Calculated properties

r²SCAN gives manganese-doped InAs (F-43m) with a dopant concentration of 5.6×10²⁰ atoms/cm³ (3.12% of the indium replaced) (periodically arranged neutral impurities, cell dimensions from r2SCAN+rVV10 for the undoped crystal, no spin-orbit interaction) (remark: not checked against measurements) a mean energy of the minority-spin Mn d level in the conduction band (above the valence band edge) of 1.98 eV, a bottom of the minority-spin Mn d level in the conduction band (above the valence band edge) of 1.73 eV, a top of the minority-spin Mn d level in the conduction band (above the valence band edge) of 2.38 eV, a filling of the minority-spin Mn d level in the conduction band of 0.0 % and a share on Mn of the minority-spin Mn d level in the conduction band of 45 %.